DFT results

Task: estimate the PBE+D3(BJ) result for a neutral vacancy on the P sublattice (V_P) in Mg₄P₂Se (P4/mmm) (28-atom cell, from the pure elements) (remark: doubtful: it includes the strain energy of another functional's geometry).
Answer: formation energy 0.56 eV